Calculated properties

Calculations on hexagonal RaSrMn2O6 (P63/mmc, #194) with r2SCAN+U shifted to the HSE06 gap yield a real part of the refractive index at 589 nm with the electric field perpendicular to c of 2.39 and a refractive index for 589 nm light polarised parallel to the c-axis of 2.52.
With r2SCAN+rVV10 shifted to the HSE06 gap, we obtain for trigonal CaHfCl6 (P-31c, #163) a real part of the refractive index at 589 nm with the electric field perpendicular to c of 1.81 and a refractive index for 589 nm light polarised parallel to the c-axis of 1.79.
With r2SCAN shifted to the HSE06 gap, we obtain for rhombohedral Gd2H4S (R-3m, #166) a real part of the refractive index at 589 nm with the electric field perpendicular to c of 3.13 and a refractive index for 589 nm light polarised parallel to the c-axis of 2.70.
Calculations on monoclinic CsCoHfS3 (P21/m, #11) with r2SCAN shifted to the HSE06 gap yield a refractive index along the a axis at 589 nm of 2.38, a refractive index along c* at a wavelength of 589 nm of 2.54 and a nb(589 nm) of 2.96.
With r2SCAN+rVV10 shifted to the HSE06 gap, we obtain for hexagonal H (hydrogen) (P63/mmc, #194) a real part of the refractive index at 589 nm with the electric field perpendicular to c of 1.17 and a refractive index for 589 nm light polarised parallel to the c-axis of 1.28. When H2 (solid, P63/mmc) is measured, the refractive index is 1.13 (at 514 nm, 4.4 K, parahydrogen).
Calculations on monoclinic C16H16N6 (P21/c, #14) with r2SCAN+rVV10 shifted to the HSE06 gap yield a nb(589 nm) of 1.97, a refractive index at 26° from [001] at a wavelength of 589 nm of 2.16 and an index of refraction at 589 nm along a principal axis tilted 33° from a of 2.24.
With r2SCAN+U shifted to the HSE06 gap, we obtain for trigonal CoFeSbO6 (P-31c, #163) a real part of the refractive index at 589 nm with the electric field perpendicular to c of 2.98 and a refractive index for 589 nm light polarised parallel to the c-axis of 2.92.
With r2SCAN shifted to the HSE06 gap+SOC, we obtain for monoclinic K2Hg3Te2 (C2/m, #12) an index of refraction at 589 nm along a principal axis tilted 35° from a of 2.97, a nb(589 nm) of 3.77 and a refractive index at 43° from [001] at a wavelength of 589 nm of 4.58.